Calculated properties

At the HSE06 on r2SCAN geometries level, a Zn atom (bonded to 4 O at 1.89 to 2.06 Å) in amorphous InGaZnO4 of low density (4.75 g/cm³) (defect-free, quenched sample 3) (remark: such values missed their lab check; a learned potential made the glass) shows a ⁶⁷Zn quadrupolar coupling constant C_Q of 27.7 MHz.